First-principles data

## Al(CH3CH(CH2)CH3)2(a) + ZrBr4(a) → Al(CH3CH(CH2)CH3)2Br(a) + ZrBr3(a) on Al-terminated D023-ZrAl3 (110)
rev-vdW-DF2 results
remark: further bonds break past the saddle
d(Zr–Br) at the transition state for the bond being cleaved: 3.76 Å
forming Al-Br bond distance at the TS: 3.51 Å
ν_imag of the transition state (magnitude, slab frozen): 51 cm⁻¹
transition-state net Bader charge of the adsorbate: -1.95 e
ZPE(TS) − ZPE(reactant state): -0.03 eV